Calculated properties

r2SCAN run on Zr2NiGa3 (Cm) finished: average interband ε₂ between 800 and 2500 nm = 32
r2SCAN run on Zr2ZnGa2 (C2/m) finished: average interband ε₂ between 800 and 2500 nm = 32
r2SCAN run on V2Co9Ni (P4/mmm) finished: average interband ε₂ between 800 and 2500 nm = 60
r2SCAN run on CaMg5Sn2 (Immm) finished: average interband ε₂ between 800 and 2500 nm = 22
r2SCAN run on Y4Zn2InAl (R-3m) finished: average interband ε₂ between 800 and 2500 nm = 23
r2SCAN run on PdAu6 (P4/mmm) finished: average interband ε₂ between 800 and 2500 nm = 26
r2SCAN run on RuIr6Zn (P4/mmm) finished: average interband ε₂ between 800 and 2500 nm = 87
r2SCAN run on Na2Pt3In (R-3m) finished: average interband ε₂ between 800 and 2500 nm = 31
r2SCAN run on Au8Ga3 (Cmmm) finished: average interband ε₂ between 800 and 2500 nm = 48
r2SCAN run on Zr5SnSb2 (I4/mcm) finished: average interband ε₂ between 800 and 2500 nm = 33
r2SCAN run on PdAu8In2 (C2/m) finished: average interband ε₂ between 800 and 2500 nm = 32
r2SCAN run on ZrFeSi2 (Pnma) finished: average interband ε₂ between 800 and 2500 nm = 20
r2SCAN run on Pt8AuB5 (C2/m) finished: average interband ε₂ between 800 and 2500 nm = 36
r2SCAN run on Cu2GaAl2 (Pmmn) finished: average interband ε₂ between 800 and 2500 nm = 29
r2SCAN run on SrRuOsP2 (I-4m2) finished: average interband ε₂ between 800 and 2500 nm = 12
r2SCAN run on ZrIrPdZn (I-4m2) finished: average interband ε₂ between 800 and 2500 nm = 26
r2SCAN run on Cu8AuSe6 (R-3) finished: average interband ε₂ between 800 and 2500 nm = 11
r2SCAN run on U2Ru2Sn (P4/mbm) finished: average interband ε₂ between 800 and 2500 nm = 53
r2SCAN run on Ti4InSiN2 (P-6m2) finished: average interband ε₂ between 800 and 2500 nm = 38
r2SCAN run on PtAg6Au5 (C2/m) finished: average interband ε₂ between 800 and 2500 nm = 21
r2SCAN run on CaPtAuAl5 (Imm2) finished: average interband ε₂ between 800 and 2500 nm = 27
r2SCAN run on TiPd3Al (Cmcm) finished: average interband ε₂ between 800 and 2500 nm = 31
r2SCAN run on La2AuZn4Ge3 (P-4m2) finished: average interband ε₂ between 800 and 2500 nm = 31
r2SCAN run on Ba2AgGa3Al4 (P-4m2) finished: average interband ε₂ between 800 and 2500 nm = 29
r2SCAN run on trititanium aluminide (Ti3Al) (Pmmn) finished: average interband ε₂ between 800 and 2500 nm = 40
r²SCAN+rVV10 run on Ba2CaAg3Sb4 (P-4m2) finished: average interband ε₂ between 800 and 2500 nm = 3.2
r2SCAN run on Ni6RhZn (P4/mmm) finished: average interband ε₂ between 800 and 2500 nm = 55
r2SCAN run on Mg2Pd3Ag3 (Pmmm) finished: average interband ε₂ between 800 and 2500 nm = 34
r2SCAN run on Ca2Pt2Ge3 (Cmcm) finished: average interband ε₂ between 800 and 2500 nm = 17
r²SCAN+rVV10 run on La4BiTe2S (P2/m) finished: average interband ε₂ between 800 and 2500 nm = 15
r²SCAN+rVV10 run on YSnTe (P4/nmm) finished: average interband ε₂ between 800 and 2500 nm = 13
r2SCAN run on Zr4Rh3Pt (Pm) finished: average interband ε₂ between 800 and 2500 nm = 36